DFT results

formula & symmetry & system & theory & remark & energy relative to bcc [meV atom⁻¹] \\
\hline
Zr & Ibam & - & PET-MAD-S 1.6 (machine-learned potential) & doubtful: it relaxed to a cell whose proportions differ from the given one's by over 8% & -114.7 \\
Yb & Fm$\bar{3}$m & - & DFT-PBEsol & doubtful: it includes the strain energy of another functional's geometry & 32.02 \\
fcc Nb & - & - & DFT-PBEsol & doubtful: it includes the strain energy of another functional's geometry & 344.2 \\
fcc Cr & - & - & ADP (force field) & - & 86.17 \\
K & R-3m & - & DFT-PBEsol & - & -3.31 \\
Ti & Fm$\bar{3}$m & - & PET-OMat-S (machine-learned potential) & - & -54.25 \\
In & R$\bar{3}$m & - & DFT-PBE & - & -8.15 \\
Be & P42/mnm & - & r²SCAN+D3(BJ) & doubtful: it includes the strain energy of another functional's geometry & -43.76 \\
Ni & Fm$\bar{3}$m & - & EAM (force field) & - & -48.17 \\
Co & Fm-3m & started as Fmmm & MEAM (force field) & - & -43.68 \\